rhombohedral K$_{3}$NpSb$_{3}$Se$_{8}$ (R$\bar{3}$m) by r²SCAN+rVV10 → volume 30.7 A^3/atom
Ti2Pd4In3 (C2/m) by r2SCAN → orbital-resolved DOS at E$_{F}$ for Ti 3d (eV⁻¹ per Ti atom) 1.61, orbital-resolved DOS at E$_{F}$ for Pd 4d (eV⁻¹ per Pd atom) 0.28, orbital-resolved DOS at E$_{F}$ for In 5s (eV⁻¹ per In atom) 0.034, orbital-resolved DOS at E$_{F}$ for In 5p (eV⁻¹ per In atom) 0.27
Ag2NpBr6 (P-31m) by r²SCAN+rVV10 → Bader volume averaged over Ag sites 19.5 Å3, Bader volume averaged over Np sites 19.4 Å3, Bader volume averaged over Br sites 34.2 Å3
orthorhombic BaSrAuGe$_{2}$Si (Fmmm) by r2SCAN → main component V$_{zz}$ of the EFG tensor at Au 33.3 ×10²¹ V/m², Au quadrupolar asymmetry parameter η$_{Q}$ 0.31, unsigned quadrupole coupling constant (QCC) of Au 440 MHz, max. NQR freq. (Au) 223 MHz
orthorhombic Sr$_{2}$CaAsN (Imma) by HSE06 + spin-orbit coupling → intrinsic conductivity normalised by the relaxation time τ at 600 K 6.4e-05 ×10¹⁸ per Ω m s, intrinsic conductivity normalised by the relaxation time τ at 900 K 0.0042 ×10¹⁸ per Ω m s
TaRhPt (Imm2) by r2SCAN → main component V$_{zz}$ of the EFG tensor at Pt -12.3 ×10²¹ V/m², Pt quadrupolar asymmetry parameter η$_{Q}$ 0.79
hexagonal CaZnSi (P6$_{3}$/mmc) by r²SCAN + spin-orbit coupling (remark: The undoped crystal's own electrons and holes change the coefficient by 10 μV/K or more up to 10²⁰ per cm³ at 300 K, up to 10²⁰ at 600 K and up to 10²⁰ at 900 K, and the second set's often at heavier doping and lower temperature too. Those values, of which some even have their sign reversed, hang on the overlap, and on giving electrons and holes the same relaxation time. r2SCAN can close a real gap. HSE06 gives these bands no gap) → intrinsic Seebeck coefficient along the a axis at room temperature -2 μV/K
rhombohedral AgBS$_{2}$ (R3c), absolute temperature 300 K by r2SCAN → 50% thermal conductivity accumulation frequency at 100 nm grain size 28 1/cm
tetragonal K$_{2}$SrV$_{4}$O$_{12}$ (P4/nbm), absolute temperature 300 K by r2SCAN → lattice thermal conductivity (κ$_{l}$) along [100] 1.2 W/mK, b-axis lattice thermal conductivity 1.2 W/mK, c-axis phonon thermal conductivity k$_{ph}$ 1.7 W/mK
trigonal Na$_{5}$Os$_{3}$O$_{12}$ (P31m) by r2SCAN → main component V$_{zz}$ of the EFG tensor at Os 21.5 ×10²¹ V/m², Os quadrupolar asymmetry parameter η$_{Q}$ 0.33, unsigned quadrupole coupling constant (QCC) of Os 447 MHz, max. NQR freq. (Os) 228 MHz
BaMg2Sn2 (P4/nmm), electrons by r²SCAN + spin-orbit coupling (remark: The undoped crystal's own electrons and holes change the coefficient by 10 μV/K or more up to 10²⁰ per cm³ at 300 K, up to 10²⁰ at 600 K and up to 10²¹ at 900 K, and the second set's often at heavier doping and lower temperature too. Those values, of which some even have their sign reversed, hang on the overlap, and on giving electrons and holes the same relaxation time. r2SCAN can close a real gap. HSE06 gives these bands no gap) → Seebeck coefficient at 900 K and a carrier concentration of 1e+20 cm⁻³ 0 μV/K
RuSi4P4 (P1) by r2SCAN → single-axis rms displacement u$_{rms}$ (Ru, 298 K) 0.052 Å, single-axis rms displacement u$_{rms}$ (Si, 298 K) 0.067 Å, single-axis rms displacement u$_{rms}$ (P, 298 K) 0.064 Å
FeRhF6 (P-31c) by r²SCAN + spin-orbit coupling → orbital moment of Fe for c-axis magnetisation 0.021 Bohr magnetons, Fe orbital moment for magnetization along [1 $\bar{1}$ 0] 0.022 Bohr magnetons
tetragonal Ag$_{2}$BeSnSe$_{4}$ (I$\bar{4}$), point defect $\mathrm{V_{Sn}}^{0}$, Sn-rich by r²SCAN+rVV10 → defect formation energy without geometry optimisation 4.90 eV
orthorhombic CoPt$_{5}$ (Amm2) by r²SCAN + spin-orbit coupling → magneto-crystalline anisotropy energy density K$_{MCA}$ 0.91 MJ/m³, magneto-crystalline anisotropy energy E$_{MCA}$ 0.51 meV per magnetic atom
tetragonal ScZrFeNi (P4mm) by r2SCAN → mean Fe spin magnetic moment including the spin polarization it induces 0.81 Bohr magnetons
orthorhombic SrIrCuAl$_{5}$ (Imm2) by r2SCAN → unsigned quadrupole coupling constant (QCC) of Ir 121 MHz, max. NQR freq. (Ir) 62.1 MHz
monoclinic ZnTi(BO$_{3}$)$_{2}$ (P2$_{1}$/c), point defect $\mathrm{Al_{Zn}}$, at the chemical potential limit most favorable to the defect by r²SCAN with HSE06 band edges (remark: further charges may be stable) → formation energy at the VBM for charge state 0 -0.01 eV
bulk Janus 3R-MoSeS, point defect $\mathrm{Se_{Mo}}$ by HSE06 → ε(-/0) − E$_{v}$ 0.52 eV, E$_{c}$ − ε(-/0) 0.85 eV, ε(2-/-) − E$_{v}$ 1.16 eV, E$_{c}$ − ε(2-/-) 0.21 eV
tetragonal BaBiF$_{6}$ (P4$_{2}$/mcm) by r2SCAN → Bi–F nearest-neighbor distance 2.12 Å, Ba–F nearest-neighbor distance 2.54 Å
tetragonal CaHfIr$_{2}$Al (I$\bar{4}$m2) by r2SCAN → main component V$_{zz}$ of the EFG tensor at Hf 11.1 ×10²¹ V/m²
tetragonal MnAl (P4/nmm) by r²SCAN + spin-orbit coupling → orbital contribution to the Mn magnetic moment with spins oriented along the a axis 0.012 Bohr magnetons, orbital moment μ$_{L}$ of Mn for spins parallel to [0 −0.72 1] 0.011 Bohr magnetons
rhombohedral CrSnSe$_{2}$ (R$\bar{3}$m) by r²SCAN + spin-orbit coupling → magneto-crystalline anisotropy energy density K$_{MCA}$ 0.68 MJ/m³, magneto-crystalline anisotropy energy E$_{MCA}$ 0.41 meV per magnetic atom
Tl₂RuCl₆ (I4/mmm) by r²SCAN + spin-orbit coupling → orbital moment of Ru for c-axis magnetisation 0.017 Bohr magnetons, orbital contribution to the Ru magnetic moment with spins oriented along the a axis 0.117 Bohr magnetons
amorphous SiO2/largely crystalline HfO2 with an oxide layer of Na by r2SCAN (remark: a learned potential made the glass) → ΔVt -1.595 V
monoclinic Ge$_{4}$SiS$_{6}$ (Cc) by HSE06 + spin-orbit coupling → intrinsic Seebeck coefficient at 900 K with DOS scattering -592 μV/K
orthorhombic Mg$_{2}$CoZn (Imm2) by r²SCAN + spin-orbit coupling → orbital moment μ$_{L}$ of Co for spins parallel to [−0.48 1 0] 0.074 Bohr magnetons
monoclinic Y$_{2}$AuSi (P2$_{1}$/m) by r2SCAN → main component V$_{zz}$ of the EFG tensor at Au 19.2 ×10²¹ V/m², Au quadrupolar asymmetry parameter η$_{Q}$ 0.64, unsigned quadrupole coupling constant (QCC) of Au 254 MHz, max. NQR freq. (Au) 135 MHz
BaNb2O6 (Pbam), interstitial Nb, in the growth that favours it most by r²SCAN with HSE06 band edges (remark: further charges may be stable) → formation energy at the VBM for charge state +5 -13.96 eV, formation energy at the VBM for charge state +4 -10.87 eV, formation energy at the VBM for charge state +3 -7.88 eV, formation energy at the VBM for charge state +2 -4.58 eV, formation energy at the VBM for charge state +1 -0.93 eV
orthorhombic La$_{2}$Ga (Immm) by r2SCAN → net magnetic moment μ 0.00 μB per atom
monoclinic CuFe$_{2}$F$_{8}$·2H$_{2}$O (C2/c) by r²SCAN+U → electron DOS effective mass 10 mₑ, CB effective density of states at room temperature 8.3e+20 cm^-3, separation between the lowest conduction band and the next one of the same spin 0.37 eV, hole DOS mass m$_{dh}$ 21 mₑ, effective valence band density of states (300 K) 2.5e+21 cm^-3, energy separation to the next valence band of the same spin 0.20 eV
Ir2InSi (P2/m) by r2SCAN → Si quadrupolar asymmetry parameter η$_{Q}$ 0.29